Simulation summary

We ran PBE+D3(BJ) on rhombohedral Ca3Ge5Si (#146) (-0.8% biaxial strain in the (0001) plane) and found that its average volume per atom is 22.5 A^3/atom.

We ran PET-OMAD-S (machine-learned potential) on rhombohedral C2SiTa (#160) and found that its average volume per atom is 12.2 A^3/atom.

We ran GFN1-xTB (tight binding) on trigonal AlGa3In2N6 (#156) (-1.6% biaxial strain in the (11-20) plane) and found that its average volume per atom is 14.0 A^3/atom.

When tetragonal ordered KTa0.5Nb0.5O3 (#99) (+1% biaxial strain in the (001) plane) is calculated with SevenNet-l3i5 (machine-learned potential), the average volume per atom is 13.5 A^3/atom.

We ran SevenNet-0 (machine-learned potential) on hexagonal AgBeF4Na (#173) and found that its average volume per atom is 14.3 A^3/atom.

When rhombohedral ordered Sn0.5Ge0.5 (#160) (+1% biaxial strain in the (0001) plane) is calculated with MACE-MPA-0 (machine-learned potential), the average volume per atom is 29.8 A^3/atom.

We ran DFT (PBEsol) on ZrAs (P63/mmc) (started as wurtzite) and found that its average volume per atom is 24.0 A^3/atom.

When monoclinic ordered Ta0.25Nb0.75As0.5P0.5 (#8) (-0.5% biaxial strain in the (001) plane) is calculated with MACE-MPA-0 (machine-learned potential), the average volume per atom is 16.4 A^3/atom.